Within hybrid DFT (HSE06), a two-dimensional (2D) nanosheet of PbSe is found to have a theoretical minimum direct band gap of 1.697 eV.

bcc K was studied in PET-OMAD-S (machine-learned potential), where its single-crystal elastic constant C11 equals 1.21 GPa, its single-crystal elastic constant C12 equals 6.14 GPa and its single-crystal elastic constant C44 equals 3.10 GPa. When it is measured, the C11 is 3.7 GPa (300 K), the C12 is 3.15 GPa (bcc, single crystal, 295 K, adiabatic) and the C44 is 1.9 GPa (bcc, 298 K).